First-principles data

DFT-PBE gives Ba4SO3 (#221) (remark: doubtful: it includes the strain energy of another functional's geometry) an energy of mixing from BaO and BaS in the Fm-3m structure of 178.0 meV/atom.